Computed values

## freestanding (111)-oriented Hf$_{0.5}$Zr$_{0.5}$O$_{2}$ thin film 5 cation layers thick, cut from the ferroelectric orthorhombic Pca2_1 phase, P along c, Hf and Zr ordered on alternate planes, 4 NH substituted for as many O per 45 Å² on each face
one-shot HSE06 on r2SCAN+rVV10 orbitals and geometries results
remark: not checked against measurements; sensitive to the arrangement of H; the k-mesh can miss a band edge
bulk-based EA of the negatively polarized surface: 1.08 eV

## t-HfO$_{2}$ (101) slab in vacuum (P42/nmc, 8 cation layers), H$_{2}$O adsorbed on both surfaces at 4 per 45 Å² each, indexed to lattice parameters 3.6, 3.6 and 5.2 Å
r2SCAN+rVV10 results
remark: not checked against measurements; it may have no barrier to the lower form; sensitive to the arrangement of H; only metastable; the k-mesh can miss a band edge
E$_{vac}$ − E$_{CBM}$(bulk) averaged over both faces: 0.51 eV